Calculated properties

| formula | space group | method | result |
|---|---|---|---|
| Sc11Pd4In9 | Cmmm | r2SCAN | magnetisation 0.016 T; spin polarisation at Fermi level -2 % |
| CsRbTiS3 | C2/m | r2SCAN+rVV10 | elastic constant (C44) 5.2 GPa; elastic constant (C55) 13.1 GPa; elastic constant (C66) 3.9 GPa; elastic constant (C15) 6.2 GPa; elastic constant (C25) -0.1 GPa; elastic constant (C35) -1.5 GPa |
| C13H20N2O5 | C2/c | r2SCAN+rVV10 | distance to the next valence band 0.00 eV |
| Fe2NbV3(PO4)6 | P1 | r2SCAN+U | other spins edge below the valence band top 0.04 eV; other spins edge above the conduction band bottom 0.01 eV |